outward F diffusion at the mixed Si/Ti-terminated (131) surface of C54-TiSi2, axes a < b < c, the most weakly bound atom of an adsorbed layer of 5.4 F atoms/nm² (4 per cell), with the others left on the surface, from its most stable site up to 2.15 Å deep to that on the surface | rev-vdW-DF2 + harmonic transition-state theory (remark: not checked against measurements; the saddle leads to a state with a displaced host atom) | log10 of the rate constant in s⁻¹ (200 °C): 10.7 | log10 of the rate constant in s⁻¹ (300 °C): 11.0 | log10 of the rate constant in s⁻¹ (400 °C): 11.3
outward migration of fluorine at the Si-terminated (112) face of tetragonal MoSi2, the most weakly bound atom of an adsorbed layer of 9.7 F atoms/nm² (8 per cell), with the others left on the surface, from its most stable site 2.15 to 4.3 Å deep to that up to 2.15 Å deep | rev-vdW-DF2 + harmonic transition-state theory (remark: not checked against measurements; a whole plane shifted sideways, so it may depend on the slab's size; a lower route may have been missed) | log10 of the rate constant in s⁻¹ (200 °C): 7.5 | log10 of the rate constant in s⁻¹ (300 °C): 8.5 | log10 of the rate constant in s⁻¹ (400 °C): 9.1
inward transport of boron atoms at the (100)-oriented molybdenum surface, 1.3 B atoms/nm², from its most stable site on the surface to that up to 2.15 Å deep | BEEF-vdW + harmonic transition-state theory on rescaled rev-vdW-DF2 geometries and vibrations (remark: not checked against measurements; the saddle leads to a state with a displaced host atom) | log10 of the rate constant in s⁻¹ (200 °C): -9.2 | log10 of the rate constant in s⁻¹ (300 °C): -5.3 | log10 of the rate constant in s⁻¹ (400 °C): -2.5
amorphous Na2Si2O5, reaction Si-O + HF → Si-F + H-O of one molecule with one Si-O bond, at one 1.57 Å bond picked for a low transition state, with the attacked Si bonded to 4 O, and the leaving O to 1 Si and 3 Na at angles of 94°, 99° and 127° to the bond | transition-state theory on r2SCAN+rVV10 (remark: not checked against measurements; a learned potential made the glass; other bonds change too; the search is unsure in glasses with a metal; includes the molecule's move from another atom, where it may react more easily; rough, as the saddle's unstable mode wasn't resolved; the attacked bond doesn't fully break; a higher saddle may lie on the way; no tunnelling or back reaction) | log10 of the rate constant in s⁻¹ (once the molecule is beside the bond, 400 °C): 12.0 | log10 of the rate constant in s⁻¹ (once the molecule is beside the bond, 900 °C): 12.4
SiBCN glass (H atomic fraction 8%, model stoichiometry Si28B24N54C8H10), reaction Si-C + CH3OH → Si-OCH3 + H-C of one molecule with one Si-C bond, at one 1.81 Å bond picked as typical, with the attacked Si bonded to 2 N and 2 C, and the leaving C to 2 B and 2 Si at angles of 81°, 104° and 132° to the bond | transition-state theory on r2SCAN+rVV10 (remark: not checked against measurements; the glass is a bond-switching model; other bonds change too; this glass's gap and easiest reactions may be those of defects; may be several orders of magnitude too high; rough, as the saddle's unstable mode wasn't resolved; the attacked bond doesn't fully break; no tunnelling or back reaction) | log10 of the rate constant in s⁻¹ (once the molecule is beside the bond, 25 °C): -35.5 | log10 of the rate per bond in s⁻¹ (in equilibrium with the gas at 1 bar, 25 °C): -35.5
porous organosilicate glass (SiCOH) with two methyl groups to three Si (modelled as Si27C18O45H54), reaction Si-O + H2S → Si-SH + H-O of one molecule with one Si-O bond, at one 1.63 Å bond picked as typical, with the attacked Si bonded to 3 O and 1 C, and the leaving O to 2 Si at an angle of 143° to the bond | transition-state theory on r2SCAN+rVV10 (remark: not checked against measurements; the glass is a bond-switching model; may be several orders of magnitude too high; rough, as the saddle's unstable mode wasn't resolved; no tunnelling or back reaction) | log10 of the rate constant in s⁻¹ (once the molecule is beside the bond, 25 °C): -29.4 | log10 of the rate per bond in s⁻¹ (in equilibrium with the gas at 1 bar, 25 °C): -30.8
O diffusion toward the bulk at the N-terminated (10-11) face of ε-phase TaN, the most weakly bound atom of an adsorbed layer of 4.8 O atoms/nm² (4 per cell), with the others left on the surface, from its most stable site on the surface to that up to 2.15 Å deep | rev-vdW-DF2 + harmonic transition-state theory (remark: not checked against measurements; the saddle leads to a state with a displaced host atom; the saddle leads to a state with another adatom moved) | log10 of the rate constant in s⁻¹ (200 °C): -21.7 | log10 of the rate constant in s⁻¹ (300 °C): -15.7 | log10 of the rate constant in s⁻¹ (400 °C): -11.4
outward diffusion of F at the Al-terminated θ-CuAl2(001) surface, the most weakly bound atom of an adsorbed layer of 5.5 F atoms/nm² (4 per cell), with the others left on the surface, from its most stable site up to 2.15 Å deep to that on the surface | RPBE + harmonic transition-state theory on rescaled rev-vdW-DF2 geometries and vibrations (remark: not checked against measurements; the saddle leads to a state with another adatom moved) | log10 of the rate constant in s⁻¹ (200 °C): 8.7 | log10 of the rate constant in s⁻¹ (300 °C): 9.5 | log10 of the rate constant in s⁻¹ (400 °C): 10.0